DFT results

crystal & case & theory & remark & shortest bond length Hf-O [Å] & longest bond length Hf-O [Å] & shortest bond length Hf-F [Å] & longest bond length Hf-F [Å] & bond length Hf-N (to the adsorbate) [Å] \\
\hline
F-terminated m-HfO2(-111) (18.3 F nm⁻²) & surface Hf atom (bonded to 3 O and 4 F, and to N of the adsorbate; 2.2 Å below the adsorbate-free surface's top heavy atom) beside intact adsorbed benzotriazole, adsorption density 0.76 nm⁻² & r²SCAN+rVV10 & the surface is metastable, as it has a lower form; a bond of the surface opens & 1.96 & 2.24 & 2.03 & 2.52 & 2.31 \\